CsTl3Sn4S6 [No. 4]; r²SCAN+rVV10; formation energy per atom: -0.60 eV per atom